Calculated properties

[rev-vdW-DF2] the reaction CH3CHCH2* → CH3CCH2* + H* on Mo/N-terminated β-Mo2N(001) (remark: not checked against measurements): ΔEr (each adsorbed species calculated separately) = -0.13 eV
[rev-vdW-DF2] reaction Ti(cyclo[CCHCHCHCHCH])* → Ti* + cyclo[CCHCHCHCHCH]* on Si-terminated C49-TiSi2(021) (axes a < c < b) (remark: this method puts whole depositions too far uphill): ΔEr (each adsorbed species calculated separately) = 0.94 eV
[r2SCAN+rVV10//rev-vdW-DF2] AlH(N(CH3)3)* dissociation to Al(N(CH3)3)* and H* on the Ir(111) surface (remark: this method puts whole depositions too far uphill; a bond is so stretched that an adsorbate may be little more than its pieces): ΔEr (each adsorbed species calculated separately) = 0.03 eV
[r2SCAN+rVV10] bare (100) face of TiN, reaction [CH3S]* + MoCl5 → Cl* + [CH3S]MoCl4* at a full inhibitor layer of methanethiol (bound by MeSH → CH3S* + ½ H2; 6.2 per nm²), less one molecule per cell,, simulation cell cross-section 1.78 nm² (remark: not checked against measurements): energy of the separated products relative to the separated reactants = -0.55 eV
[rev-vdW-DF2] conversion of adsorbed N2H4 and adsorbed bromine into adsorbed NH2NH and adsorbed HBr on Mo(111) (remark: not checked against measurements): ΔEr (each adsorbed species calculated separately) = 1.34 eV
[optB88-vdW//r2SCAN+rVV10] amorphous HfO2 with 6.7 OH per 100 Å² of surface, reaction O-H* + HfI4 → O-HfI3* + HI at a full inhibitor layer of (dimethylamino)trimethylsilane (bound by SiMe3(NMe2) + H* → SiC3H9* + C2H7N; 2.5 per nm²), less one molecule per cell,, simulation cell cross-section 1.19 nm² (remark: not checked against measurements; one patch of a glass that a learned potential made): reaction energy to the adsorbed products, relative to the separated reactants = -1.95 eV, energy of the separated products relative to the separated reactants = -1.45 eV
[r2SCAN+rVV10//rev-vdW-DF2] the reaction MoOI2* → MoOI* + I* on Si-terminated tetragonal MoSi2(112) (remark: this method puts whole depositions too far uphill): ΔEr (each adsorbed species calculated separately) = -0.40 eV
[rev-vdW-DF2//r2SCAN+rVV10] amorphous SiO2 with 4.1 OH per 100 Å² of surface, reaction O-H* + MoCp2H2 → O-MoH(C5H5)2* + H2 (MoCp2H2 = bis(cyclopentadienyl)dihydridomolybdenum) at a full inhibitor layer of (dimethylamino)trimethylsilane (bound by SiMe3(NMe2) + H* → SiC3H9* + C2H7N; 2.8 per nm²), less one molecule per cell,, simulation cell cross-section 1.45 nm² (remark: not checked against measurements; one patch of a glass that a learned potential made; the slab has a lower form): reaction energy to the adsorbed products, relative to the separated reactants = 0.18 eV, energy of the separated products relative to the separated reactants = 0.07 eV
[rev-vdW-DF2] reaction Rh(hfac)* + O* → Rh(CF3C(O)CC(CF3)O)* + OH* on Rh(211), hfac: hexafluoroacetylacetonate (remark: this method puts whole depositions too far uphill): ΔEr (each adsorbed species calculated separately) = -0.06 eV
[optB88-vdW//r2SCAN+rVV10] bare W(110) slab, reaction Ru(tmm)(CO)3 → Ru(tmm)(CO)2* + CO* (Ru(tmm)(CO)3 = tricarbonyl(trimethylenemethane)ruthenium) at a full inhibitor layer of trimethoxy(propyl)silane (bound by Si(nPr)(OMe)3 → SiC5H13O2* + CH2O* + ½ H2; 2.0 per nm²), simulation cell cross-section 1.48 nm² (remark: not checked against measurements; a spectator ligand has slipped on or left its metal; other bonds change too; the inhibitors move aside, over an unknown barrier): reaction energy to the adsorbed products, relative to the separated reactants = 0.08 eV
[r2SCAN+rVV10//rev-vdW-DF2] the reaction SiHF* → SiH* + F* on Si-terminated PtSi(011) (axes b < a < c) (remark: not checked against measurements): ΔEr (each adsorbed species calculated separately) = -0.51 eV
[RPBE//rev-vdW-DF2] surface reaction SiH2N(CH3)2(a) → SiHN(CH3)2(a) + H(a) on the Si termination of TiSi(210) (unit cell axes b < c < a) (remark: not checked against measurements): ΔEr (each adsorbed species calculated separately) = 0.14 eV
[optB88-vdW//rev-vdW-DF2] elementary step SiHCl3* → SiCl3* + H* on the Si-terminated (011) surface of IrSi (axes b < a < c) (remark: not checked against measurements): ΔEr (each adsorbed species calculated separately) = -1.21 eV
[r2SCAN+rVV10//rev-vdW-DF2] elementary step CHCO* + * → CHC* + O* on Ru(0001) (remark: not checked against measurements): ΔEr (each adsorbed species calculated separately) = -0.98 eV
[rev-vdW-DF2] surface reaction Ta(CH3)(NH2)Cl2(ads) + H(ads) → Ta(NH2)Cl2(ads) + CH4(ads) on N-terminated ε-TaN(10-11) (remark: this method puts whole depositions too far uphill): ΔEr (each adsorbed species calculated separately) = 0.43 eV
[RPBE//rev-vdW-DF2] the reaction CH3CH(CH3)CH3* → CH3C(CH3)CH3* + H* on Ru/Si-terminated CsCl-type RuSi(110) (remark: not checked against measurements): ΔEr (each adsorbed species calculated separately) = 0.93 eV
[r2SCAN+rVV10//rev-vdW-DF2] SiH2N(CH3)2(ads) → SiHN(CH3)2(ads) + H(ads) on Si-terminated NiSi2(111) (remark: not checked against measurements): ΔEr (each adsorbed species calculated separately) = -0.23 eV
[r2SCAN+rVV10//rev-vdW-DF2] RhCl(PF3)2* + Al* → Rh(PF3)2* + AlCl* on the Al/Rh-terminated RhAl(110) surface (remark: this method puts whole depositions too far uphill): ΔEr (each adsorbed species calculated separately) = -1.73 eV
[r2SCAN+rVV10//rev-vdW-DF2] reaction Ni(tmeda)Cl2* + H* → Ni(tmeda)Cl* + HCl* on Al/Ni-terminated NiAl(110), tmeda: tetramethylethylenediamine (remark: this method puts whole depositions too far uphill): ΔEr (each adsorbed species calculated separately) = 0.70 eV
[RPBE//rev-vdW-DF2] elementary step CH3C(NH)NH2* + * → CH3C(N)NH2* + H* on Co(0001) (remark: not checked against measurements): ΔEr (each adsorbed species calculated separately) = -0.80 eV
[rev-vdW-DF2] the reaction SiH2Cl* → SiHCl* + H* on Co/Si-terminated CoSi2(110) (remark: not checked against measurements): ΔEr (each adsorbed species calculated separately) = 0.05 eV
[optB88-vdW//r2SCAN+rVV10] bare Cu(111) slab, reaction RuO4 → RuO3* + O* at a full inhibitor layer of butylamine (bound by BuNH2 → C4H10N* + ½ H2; 6.1 per nm²), less one molecule per cell,, simulation cell cross-section 1.48 nm² (remark: not checked against measurements): reaction energy to the adsorbed products, relative to the separated reactants = -2.11 eV
[rev-vdW-DF2] reaction RuO2* → RuO* + O* on Al-terminated RuAl(100) precovered with 20.5 O per nm², cell cross-section 1.07 nm^2 (remark: this method puts whole depositions too far uphill; the surface itself rearranges; the layer rearranges into a higher form than its reference, and a lower one may exist; an adsorbed state may be short-lived; the layer has a lower arrangement that the search missed; may include a further rebuilding of the surface): ΔEr (each adsorbed species calculated separately) = -3.75 eV
[rev-vdW-DF2] decomposition of chemisorbed or physisorbed HfCl2 to surface-bound HfCl and Cl on Hf/N-terminated HfN(100) (remark: this method puts whole depositions too far uphill; the program warned about an electronic state): ΔEr (each adsorbed species calculated separately) = 0.98 eV
[RPBE//r2SCAN+rVV10] Cl-passivated Ge(111), reaction Ge2H6(g) + Cl* → GeH3* + GeH3Cl(g) (exchange with a surface group; the two bonds swap partners) at a surface Ge atom, periodic surface cell, 1.25 nm² (remark: not checked against measurements): overall reaction energy, from separated reactants to separated products = -0.18 eV
[HSE06-D3(BJ)//r2SCAN+rVV10] Cu2O(100) model of the Cu native oxide, with 5.6 bridging OH sites per nm², reaction [C6H6N]* + HfCl4 → Cl* + [C6H6N]HfCl3 at a full inhibitor layer of aniline (bound by aniline + OH* → C6H6N* + H2O; 4.2 per nm²), simulation cell cross-section 1.43 nm² (remark: not checked against measurements): energy of the separated products relative to the separated reactants = 0.49 eV
[RPBE//rev-vdW-DF2] scission of surface-bound SiCl2N(CH3)2 into surface-bound N(CH3)2 and SiCl2 on the Ni/Si termination of NiSi(111) (remark: not checked against measurements): ΔEr (each adsorbed species calculated separately) = -0.22 eV
[RPBE//rev-vdW-DF2] the reaction (Cp)* → cyclo[CCHCHCHCH]* + H* on Ni-terminated δ-Ni2Si(100) (axes b < a < c) (remark: not checked against measurements): ΔEr (each adsorbed species calculated separately) = 0.62 eV